At the PBEsol level, Ba₁₀CaLa in I4/mmm (+1% equibiaxial strain in (100)) (remark: without LO-TO splitting) shows a highest zone-center phonon frequency of 114 cm-1. According to PET-OMat-S (machine-learned potential), RuPt₃Ni₂ in P3m1 (remark: without LO-TO splitting) has a highest zone-center phonon frequency of 255 cm-1.